| compound | space group | case | theory | remark | electron affinity [eV] |
|---|---|---|---|---|---|
| Mg2AgAlS4 | I-42m | (100) surface, 14.2 Å thick layer | r2SCAN+rVV10 | - | 4.55 |
| RhSbS3 | P21/m | sheet, 2 layers | mTASK | - | 4.36 |
| IrF4 | Fdd2 | (010) surface, 11.9 Å thick layer | HSE | - | 6.73 |
| NaAsS2 | C2/c | (001) surface, 11.0 Å thick layer | rev-vdW-DF2 | - | 4.10 |
| MgPSe3 | - | two-dimensional (2D) nanosheet | HSE | - | 3.52 |
| InAlAsSb | Pmn21 | (100) surface, 6.5 Å thick layer | HSE | - | 4.14 |
| Na3NbSe4 | I-43m | (001) surface, 11.0 Å film | TASK | - | 3.95 |
| In3Ga3SSe5 | - | two-dimensional (2D) nanosheet | r2SCAN+rVV10 | doubtful | 4.16 |
| Mg2ZnS2Se | Cmc21 | (110) surface, 6.0 Å thick layer | DFT-LDA | - | 3.56 |
| In4Se3S | - | P_S center (site 2 of 2) in a sheet, 1-in-4 replacement | GGA-PBEsol | doubtful | 5.50 |
| RbK2Bi | P-6m2 | (11-20) surface, 12.4 Å thick layer | HISS+SOC | - | 2.27 |
| Sr2ZnO2I2 | - | S substituting for O in a sheet, 1 in 8 | HSE | - | 3.17 |
| alpha-cristobalite BeF2 | P41212 | (001) surface, 8.3 Å film | DFT-LDA | - | 2.96 |
| RbSiH3 | P21/m | (100) surface, 13.8 Å film | HISS+SOC | - | 1.59 |
| Cu2GeO3 | Cc | (010) surface, 10.6 Å thick layer | HSE | - | 4.83 |
| HfSn2Se6 | P-31m | two-dimensional (2D) nanosheet, 1L nanosheet | r2SCAN+D3(BJ) | - | 5.71 |